[transition-state theory on ωB97M(2)//PBE0-D3(BJ)] gas-phase reaction GaMe2Cl + HF → GaMeFCl + CH4 (remark: not checked against measurements; the barrier from the reactants' complex may be much higher): log10 of the pseudo-first-order rate constant in s⁻¹ at 100 Pa of co-reactant and 200 °C = -1.6, log10 of the pseudo-first-order rate constant in s⁻¹ at 100 Pa of co-reactant and 300 °C = -0.8, log10 of the pseudo-first-order rate constant in s⁻¹ at 100 Pa of co-reactant and 400 °C = -0.2
[transition-state theory on rev-vdW-DF2//r²SCAN+rVV10] Si(100) 2×1 with both atoms of every dimer bearing one H, etch step (*Si)SiF3 → *SiF + SiF2(g) (SiF2 leaving; once the site has reacted with 2 HF), in-plane supercell area: 1.18 nm2 (remark: r2SCAN+rVV10 missed its lab check on barriers): log10 of the rate coefficient for barrier crossing in s⁻¹ at 25 °C = -18.4, log10 of the rate coefficient for barrier crossing in s⁻¹ at 250 °C = -4.7, log10 of the rate coefficient for barrier crossing in s⁻¹ at 600 °C = 2.6
[r²SCAN] interstitial Ru in amorphous HfSiO4, charge state q = +2, electron chemical potential at midgap, average over the cells' most stable sites (remark: not checked against measurements; a learned potential made the glass): dissolution energy relative to bulk Ru = 3.15 eV, solution energy relative to a free Ru atom = -3.13 eV
[LC-ωPBE] a Ga dangling bond (backed by three N) near the interface of Si3N4 on the polar faces of Al0.25Ga0.75N, 0.6 Å into the Al0.25Ga0.75N from interface 1, the metal face, (0001), of Al0.25Ga0.75N against Si3N4, total charge 0, reaction: Ga• + H2 → Ga-H + H (remark: one path at one site in one model; the released atom ends up bonded, not free; an end point may not be fully relaxed; the path dips below its start; not checked against measurements): initial-state energy relative to the isolated neutral dangling bond and gas-phase H2 = 0.80 eV